Computed values

| crystal | symmetry | theory | remark | result |
|---|---|---|---|---|
| tetragonal HfCoGe2 | P4/nmm, tetragonal | r2SCAN+rVV10 | - | heat of formation -0.5 eV atom⁻¹ |
| GeSi5 | I-4m2 | DFT-PBEsol | without LO-TO splitting | highest-frequency Γ mode without LO–TO splitting 495 cm⁻¹ |